Simulation summary

formula	symmetry	functional	result
Ag7Zn2Ga2	Imm2	r2SCAN	absorptive part of the interband relative permittivity at 0.5 eV 90; absorptive part of the interband relative permittivity at 0.75 eV 58; absorptive part of the interband relative permittivity at 1 eV 43; absorptive part of the interband relative permittivity at 1.25 eV 32; absorptive part of the interband relative permittivity at 1.5 eV 20; absorptive part of the interband relative permittivity at 2 eV 11
CaIrO3	P6322	r2SCAN	absorptive part of the interband relative permittivity at 0.5 eV 1.2; absorptive part of the interband relative permittivity at 0.75 eV 0.26; absorptive part of the interband relative permittivity at 1 eV 0.10; absorptive part of the interband relative permittivity at 1.25 eV 0.07; absorptive part of the interband relative permittivity at 1.5 eV 0.06; absorptive part of the interband relative permittivity at 2 eV 0.03
ZrTa2NbB4	Pmm2	r2SCAN	absorptive part of the interband relative permittivity at 3 eV 15; absorptive part of the interband relative permittivity at 5 eV 13
HoPo	Fm-3m	r2SCAN+rVV10	absorptive part of the interband relative permittivity at 0.5 eV 12; absorptive part of the interband relative permittivity at 0.75 eV 6.1; absorptive part of the interband relative permittivity at 1 eV 4.8; absorptive part of the interband relative permittivity at 1.25 eV 4.3; absorptive part of the interband relative permittivity at 1.5 eV 4.7; absorptive part of the interband relative permittivity at 2 eV 3.7